Within HSE06@PBE, GaB₅N₃Sb₃ in C2 is found to have a theoretical VBM–CBM gap of 0.90 eV.
Within DFT (r2SCAN), Sc₂Ga in P6₃/mmc is found to have a theoretical VBM–CBM gap of 0.00 eV.
Within HSE06@PBE, Sr₂ZrSnO₆ in P4/mmm is found to have a theoretical VBM–CBM gap of 4.08 eV.
Within DFT (PBEsol), BaSr₂Hf₃O₉ in P-3m1 is found to have a theoretical VBM–CBM gap of 3.63 eV.
YScInN3 in I4mm was studied in GLLB-SC, where its theoretical VBM–CBM gap equals 2.27 eV.
SnSiO₄ in Cmmm (ε_[100] = +1.6%, uniaxial) was studied in PBE0@PBE, where its theoretical VBM–CBM gap equals 4.61 eV.
Pb2GeSSe2 in Immm (on the lattice of Pb2SnSSe2) was studied in DFT (PBEsol) (remark: doubtful: the gap is so narrow that the bands may be crossed or inverted), where its theoretical VBM–CBM gap equals 0.11 eV.
Within DFT (PBEsol), PbGe in F-43m (ε_[111] = +0.8%, uniaxial) is found to have a theoretical VBM–CBM gap of 0.00 eV.
HfZrS2Se2 in Cm (+1.5% uniaxial strain along [001]) was studied in hybrid DFT (HSE06), where its theoretical VBM–CBM gap equals 1.18 eV.
Within PBE0@PBE, fluorite CaF₂ is found to have a theoretical VBM–CBM gap of 9.99 eV. Experimentally, it has a band gap of 12.0 eV (298 K).
Within DFT (LDA), ZrC in R-3m is found to have a theoretical VBM–CBM gap of 0.00 eV.
Within PBE0, TiSiO4 in Cmmm (on the lattice of HfSiO4) is found to have a theoretical VBM–CBM gap of 3.22 eV.
A15 Mo₃Pt (biaxial ε∥ = +2%, (111) plane) was studied in DFT (PBEsol), where its theoretical VBM–CBM gap equals 0.00 eV. In experiments on unstrained Mo3Pt (A15, Pm-3n), the band gap is 0 eV (a metal, no gap).
wurtzite BeTe in P63mc was studied in GW (G₀W₀@PBE), where its theoretical VBM–CBM gap equals 3.06 eV. Experiment gives BeTe (zinc blende, F-43m) a band gap of 2.8 eV (300 K, indirect, optical reflection).
Within DFT (r2SCAN), HfSnO₄ in I4₁/a is found to have a theoretical VBM–CBM gap of 3.83 eV.
Within PBEsol0, Hg₅Se₄Te in I-4m2 is found to have a theoretical VBM–CBM gap of 0.42 eV.
Na₂HgGeO₄ in Pmm2 was studied in PBE0, where its theoretical VBM–CBM gap equals 1.65 eV.
Within GLLB-SC, ZnCdTe₂ in P-4m2 (at 3 gigapascals) is found to have a theoretical VBM–CBM gap of 1.76 eV.
Li₂Ni₃SbO₈ in R-3m (+4.5% biaxial strain parallel to (0001), zero out-of-plane strain) was studied in DFT (PBE), where its theoretical VBM–CBM gap equals 0.00 eV.
Within DFT (LDA), Ga4N2PAs in P3m1 (+1.5% uniaxial strain along [0001]) is found to have a theoretical VBM–CBM gap of 0.00 eV.
Within DFT (LDA), Li₂AgSb in Cmcm is found to have a theoretical VBM–CBM gap of 0.15 eV.
AgIn₂N in P4/mmm was studied in DFT (PBEsol), where its theoretical VBM–CBM gap equals 0.00 eV.
Ga₃PSb₂ in Imm2 was studied in GW (G₀W₀@PBE), where its theoretical VBM–CBM gap equals 0.79 eV.
Within PW91, Li₂YBiS₄ in C2/m is found to have a theoretical VBM–CBM gap of 2.03 eV.